BH3 adsorbed on Rh(211) precovered with 1.7 hfac per nm², 1.78 nm² cell, hfac: hexafluoroacetylacetonate | rev-vdW-DF2 (remark: the layer has a lower arrangement that the search missed; the search may have missed a lower arrangement of the layer) | net adsorbate charge (Bader partitioning of the electron density): -0.04 e | change in surface work function after adsorption: -0.02 eV | highest adsorbate normal-mode frequency (harmonic approximation): 1870 cm⁻¹
O₃ on Ir(211) with 1.6 hfac nm⁻² preadsorbed, 1.82 nm² cell, hfac: hexafluoroacetylacetonate | rev-vdW-DF2 (remark: an adsorbed state may be short-lived; only a state on top of the layer, and a chemisorbed one may have been missed; it may split as it lands) | net adsorbate charge (Bader partitioning of the electron density): -0.12 e | change in surface work function after adsorption: 0.15 eV | highest adsorbate normal-mode frequency (harmonic approximation): 1109 cm⁻¹
SiH₄* on Cl-precovered Ru(0001), 5.9 Cl nm⁻², periodic surface cell of 1.02 square nanometres | rev-vdW-DF2 (remark: a pose with a barely broken bond is lower; an adsorbed state may be short-lived; only a state on top of the layer, and a chemisorbed one may have been missed; it may split as it lands) | net adsorbate charge (Bader partitioning of the electron density): 0.00 e | change in surface work function after adsorption: 0.00 eV | highest adsorbate normal-mode frequency (harmonic approximation): 2178 cm⁻¹
MoCl₅* on Cl-precovered Mo(321), 7.2 Cl nm⁻², periodic surface cell of 1.11 square nanometres | rev-vdW-DF2 (remark: the layer rearranges into a higher form than its reference, and a lower one may exist) | net adsorbate charge (Bader partitioning of the electron density): -1.56 e | change in surface work function after adsorption: 0.34 eV | highest adsorbate normal-mode frequency (harmonic approximation): 321 cm⁻¹
Co(CH3C(O)CC(CH3)O)(acac) adsorbed on Co/Si-terminated CoSi2(110), acac: acetylacetonate | rev-vdW-DF2 | net adsorbate charge (Bader partitioning of the electron density): -2.58 e | ΔΦ upon adsorption (1 adsorbate per 1.62 nm²): -0.69 eV | highest adsorbate normal-mode frequency (harmonic approximation): 3057 cm⁻¹